a mean-field microkinetic model on rev-vdW-DF2 (worse than guessing on published processes) gives thermal ALD of TiN on N/Ti-terminated TiN(100) from Ti(N(CH3)2)3Cp, then (CH3)3CNH2 (doses: 10 Pa for 2 s then 100 Pa for 10 s, with 5 s purges) (remark: this model missed its lab check; the model lacks some of a nitride's states, so a lack of growth may be false; growth from the precursor alone may be false; the model has no sink for the precursor's carbon, so any that stays limits growth; no growth of TiN; that may be false, as this functional puts deposition too far uphill) a net N GPC at 100 °C of 0.00 atoms/nm² and a net Ti GPC at 100 °C of 0.00 atoms/nm².